Computed values

Au$_5$Y$_3$ (No. 189) / r2SCAN / mean Bader atomic volume of yttrium 14.9 Å3 / mean Bader atomic volume of gold 26.4 Å3
Sn$_2$Ni$_5$Y (No. 71) / r2SCAN / mean Bader atomic volume of yttrium 15.4 Å3 / mean Bader atomic volume of nickel 14.1 Å3 / mean Bader atomic volume of tin 20.2 Å3
MgZr5P6 (C2/m) / r2SCAN / mean Bader atomic volume of magnesium 5.5 Å3 / mean Bader atomic volume of zirconium 13.6 Å3 / mean Bader atomic volume of phosphorus 24.9 Å3
TlPb2LaBr8 (P2/m) / r²SCAN+rVV10 / mean Bader atomic volume of thallium 31.9 Å3 / mean Bader atomic volume of lead 26.0 Å3 / mean Bader atomic volume of lanthanum 21.9 Å3 / mean Bader atomic volume of bromine 41.6 Å3
SnPt$_2$Sr$_5$ (No. 140) / r2SCAN / mean Bader atomic volume of strontium 23.4 Å3 / mean Bader atomic volume of platinum 39.6 Å3 / mean Bader atomic volume of tin 65.0 Å3
PtPd$_2$La$_3$ (No. 65) / r2SCAN / mean Bader atomic volume of lanthanum 21.8 Å3 / mean Bader atomic volume of palladium 26.7 Å3 / mean Bader atomic volume of platinum 29.0 Å3
NiP4O11 (P-1) / r²SCAN+U / mean Bader atomic volume of nickel 8.9 Å3 / mean Bader atomic volume of phosphorus 2.9 Å3 / mean Bader atomic volume of oxygen 15.9 Å3
Rh$_2$YbGe$_2$ (No. 139) / r2SCAN / mean Bader atomic volume of ytterbium 16.0 Å3 / mean Bader atomic volume of rhodium 18.7 Å3 / mean Bader atomic volume of germanium 17.0 Å3
Pd$_3$TiLa$_2$Ge$_4$ (No. 115) / r2SCAN / mean Bader atomic volume of lanthanum 21.9 Å3 / mean Bader atomic volume of titanium 12.2 Å3 / mean Bader atomic volume of palladium 21.0 Å3 / mean Bader atomic volume of germanium 19.8 Å3
ZnLiF$_4$ (No. 14) / r2SCAN / mean Bader atomic volume of lithium 3.0 Å3 / mean Bader atomic volume of zinc 7.4 Å3 / mean Bader atomic volume of fluorine 13.4 Å3
Al$_5$AuLa (No. 123) / r2SCAN / mean Bader atomic volume of lanthanum 21.7 Å3 / mean Bader atomic volume of gold 38.0 Å3 / mean Bader atomic volume of aluminum 16.2 Å3
Co$_3$BO$_7$P (No. 8) / r²SCAN+U / mean Bader atomic volume of cobalt 9.9 Å3 / mean Bader atomic volume of boron 1.7 Å3 / mean Bader atomic volume of phosphorus 2.7 Å3 / mean Bader atomic volume of oxygen 14.0 Å3
WTl$_6$O$_{12}$ (No. 148) / r2SCAN / mean Bader atomic volume of thallium 15.8 Å3 / mean Bader atomic volume of tungsten 8.7 Å3 / mean Bader atomic volume of oxygen 13.0 Å3
Cu$_5$Ge$_2$ (No. 160) / r2SCAN / mean Bader atomic volume of copper 12.1 Å3 / mean Bader atomic volume of germanium 16.6 Å3
Ag$_2$La$_2$Si$_3$ (No. 63) / r2SCAN / mean Bader atomic volume of lanthanum 22.3 Å3 / mean Bader atomic volume of silver 20.0 Å3 / mean Bader atomic volume of silicon 21.8 Å3
LaClF$_2$ (No. 63) / r2SCAN / mean Bader atomic volume of lanthanum 18.0 Å3 / mean Bader atomic volume of chlorine 29.6 Å3 / mean Bader atomic volume of fluorine 13.5 Å3
D019 Fe$_3$Ge (No. 194) / r2SCAN / mean Bader atomic volume of iron 11.2 Å3 / mean Bader atomic volume of germanium 15.3 Å3
LaHoPdSe3 (P21/m) / r2SCAN / mean Bader atomic volume of lanthanum 21.8 Å3 / mean Bader atomic volume of holmium 15.5 Å3 / mean Bader atomic volume of palladium 19.4 Å3 / mean Bader atomic volume of selenium 29.5 Å3
Ac$_2$LaK$_3$S$_6$ (No. 12) / r²SCAN+rVV10 / mean Bader atomic volume of potassium 21.7 Å3 / mean Bader atomic volume of lanthanum 21.8 Å3 / mean Bader atomic volume of actinium 25.0 Å3 / mean Bader atomic volume of sulfur 37.2 Å3
ZrMo3B2C2 (Amm2) / r2SCAN / mean Bader atomic volume of zirconium 10.7 Å3 / mean Bader atomic volume of molybdenum 12.7 Å3 / mean Bader atomic volume of boron 8.8 Å3 / mean Bader atomic volume of carbon 10.8 Å3
ordered Rb$_2$Ge$_{0.5}$Si$_{0.5}$Se$_3$ (No. 8) / r²SCAN+rVV10 / mean Bader atomic volume of rubidium 29.6 Å3 / mean Bader atomic volume of germanium 16.0 Å3 / mean Bader atomic volume of silicon 8.7 Å3 / mean Bader atomic volume of selenium 42.4 Å3
Lu$_3$CmS$_6$ (No. 11) / r2SCAN / mean Bader atomic volume of lutetium 13.8 Å3 / average QTAIM atomic volume of Cm 19.0 Å3 / mean Bader atomic volume of sulfur 27.2 Å3
PdNi$_3$TiZrHfAs$_4$ (No. 6) / r2SCAN / mean Bader atomic volume of hafnium 13.6 Å3 / mean Bader atomic volume of zirconium 13.4 Å3 / mean Bader atomic volume of titanium 10.3 Å3 / mean Bader atomic volume of nickel 13.1 Å3 / mean Bader atomic volume of palladium 17.7 Å3 / mean Bader atomic volume of arsenic 20.4 Å3
ternary skutterudite Ge3Ir2Se3 (R-3) / r2SCAN / mean Bader atomic volume of germanium 16.4 Å3 / mean Bader atomic volume of iridium 20.2 Å3 / mean Bader atomic volume of selenium 22.9 Å3